Formula  Space group  Case  Method  Remark  Formation energy with Fermi level in mid gap [eV]
CuAu-I ordered InGaAs2  P-4m2  Fe on Ga's site, in the growth that favours it most  r²SCAN+rVV10 with HSE06 band edges  -  0.90
KNaLaNbO$_{5}$  P4/nmm  point defect Mg$_{\mathrm{La}}$, at the allowed chemical potentials that minimize its formation energy  r²SCAN with HSE06 band edges  further charges may be stable  1.63
stannite CZGSe  -  point defect V$_{\mathrm{Ge}}$, at the allowed chemical potentials that minimize its formation energy  r²SCAN with HSE06 band edges  -  3.10
arsenic(III) selenide  Pnma  point defect As$_{\mathrm{i}}$, at the allowed chemical potentials that minimize its formation energy  r²SCAN+rVV10 with HSE06 band edges  further charges may be stable; The perfect crystal gains by a distortion that a defect or a carrier set off in another calculation, so it is probably unstable at 0 K, and these numbers are for the undistorted form  0.68
silver cobalt oxide  P6$_{3}$/mmc  point defect S$_{\mathrm{O}}$, 4f site at (1/3, 2/3, 0.16), at the chemical potential limit minimizing the defect formation energy  r²SCAN with HSE06 band edges  -  3.55
BaZn$_{2}$(PO$_{4}$)$_{2}$  P2$_{1}$/c  point defect O$_{\mathrm{i}}$, at the allowed chemical potentials that minimize its formation energy  r²SCAN with HSE06 band edges  -  2.82
Mg$_{2}$InSbN$_{4}$  Pmn2$_{1}$  point defect Al$_{\mathrm{Mg}}$, Δμ from equilibrium with the host's decomposition products  r²SCAN with HSE06 band edges  -  -0.15
C$_{6}$H$_{11}$N$_{3}$  C2/c  point defect V$_{\mathrm{H}}$, Wyckoff position 8f (0.25, 0.42, 0.23), chemical potentials set by the host's decomposition products  r²SCAN+rVV10 with HSE06 band edges  -  1.34